Computed values

C in Fd-3m, Zn_C, charge -1, spin 1/2, about C3v symmetry, nucleus: C with 4 C at 1.51 to 1.56 Å, 4.15 Å from the atom with the most spin, mean of 3 alike; DD-PBE0 on HSE06 geometries; isotropic ¹³C hyperfine coupling a 3.86 MHz; axial ¹³C hyperfine coupling b (A∥ = a + 2b) 1.92 MHz; net spin on the atom (in its Voronoi cell) 0.014 electrons
4H-SiC, Re_Si, 4H polytype, charge 0, spin 1/2, on the hexagonal site of Si, about Cs symmetry, nucleus: C with 3 Si at 1.88 Å and 1 Re at 2.00 Å, 2.0 Å from the atom with the most spin, mean of 3 alike; HSE06 (remark: a mean over unlike nuclei or directions); isotropic ¹³C hyperfine coupling a -13.7 MHz; axial ¹³C hyperfine coupling b (A∥ = a + 2b) 1.61 MHz; net spin on the atom (in its Voronoi cell) 0.020 electrons; net s spin on the atom (in its PAW sphere) -0.002 electrons; net p spin on the atom (in its PAW sphere) -0.005 electrons